Simulation summary

MgHg2Zn3Te6 (P3m1) by DFT-LDA -> effective mass of electrons 0.04 m0